DFT results

BSTi2 (space group P6_3/mmc, #194)
functional: DFT-r2SCAN
net spin moment: 0.00 μB per atom